First-principles data

At the DFT-PBEsol level, InGaN2 (P3m1, trigonal) (+0.75% uniaxial strain parallel to [1-100]) (remark: doubtful: the gap is so narrow that the bands may be inverted) shows a directional harmonic mean hole mass ⟨1/m_h*⟩⁻¹ of 0.139 mₑ.
According to DFT-PBEsol, Ba2ZrTiO6 (P4/mmm, tetragonal) (+1% uniaxial strain parallel to [001]) (remark: doubtful) has a directional harmonic mean hole mass ⟨1/m_h*⟩⁻¹ of 1.257 mₑ.
According to DFT (LDA), CuHFCl (R3m) (+1% biaxial strain in the (0001) plane) (remark: doubtful) has a directional harmonic mean hole mass ⟨1/m_h*⟩⁻¹ of 0.801 mₑ.
At the PBE+D3(BJ) level, MgCdZn2Te4 (Cm) shows a directional harmonic mean hole mass ⟨1/m_h*⟩⁻¹ of 0.242 mₑ.
At the DFT-PBE level, NaLaHf2O6 (I-42m, tetragonal) ((110) plane strained biaxially by -2%) shows a directional harmonic mean hole mass ⟨1/m_h*⟩⁻¹ of 1.158 mₑ, a strain-induced change in total energy of 13.25 meV/atom and a mean biaxial stress (tension positive) of -7.894 GPa.
At the DFT-PBE level, Mg2AlNbS6 (R3, rhombohedral) (remark: doubtful) shows a directional harmonic mean hole mass ⟨1/m_h*⟩⁻¹ of 0.558 mₑ.
According to DFT-PBE, CdMgC2S6 (R-3, rhombohedral) has a directional harmonic mean hole mass ⟨1/m_h*⟩⁻¹ of 1.153 mₑ.
According to DFT-PBEsol, GeSiO4 (P21) (at 12 GPa) has a directional harmonic mean hole mass ⟨1/m_h*⟩⁻¹ of 1.587 mₑ.
At the DFT-PBE level, W2SeTe3 (Imm2, orthorhombic) shows a directional harmonic mean hole mass ⟨1/m_h*⟩⁻¹ of 0.535 mₑ.
According to DFT (LDA), Bi3As5O12 (P1, triclinic) (remark: doubtful) has a directional harmonic mean hole mass ⟨1/m_h*⟩⁻¹ of 2.225 mₑ.
At the DFT (LDA) level, Zn5S3Se2 (R3m, rhombohedral) shows a directional harmonic mean hole mass ⟨1/m_h*⟩⁻¹ of 0.334 mₑ.
At the DFT-PBEsol level, NaHNb2O6 (R3, rhombohedral) shows a directional harmonic mean hole mass ⟨1/m_h*⟩⁻¹ of 2.192 mₑ.
At the GFN1-xTB (tight binding) level, AlB5N6 (Amm2, orthorhombic) (at a pressure of 3 GPa) (remark: doubtful) shows a directional harmonic mean hole mass ⟨1/m_h*⟩⁻¹ of 1.797 mₑ.
At the WC level, ScInAl2N4 (P2/m, monoclinic) (remark: doubtful) shows a directional harmonic mean hole mass ⟨1/m_h*⟩⁻¹ of 0.540 mₑ.
According to DFT-r2SCAN, 15R-SiC (R3m) (-1% biaxial strain in the (0001) plane) has a directional harmonic mean hole mass ⟨1/m_h*⟩⁻¹ of 0.694 mₑ, a strain-induced change in total energy of 4.128 meV/atom and a mean biaxial stress (tension positive) of -6.525 GPa. Experiment gives unstrained SiC (α, hexagonal, P63mc) a hole mass of 1 m_e.
At the revTPSS level, TiWO5 (Pmc21) (remark: doubtful) shows a directional harmonic mean hole mass ⟨1/m_h*⟩⁻¹ of 1.734 mₑ.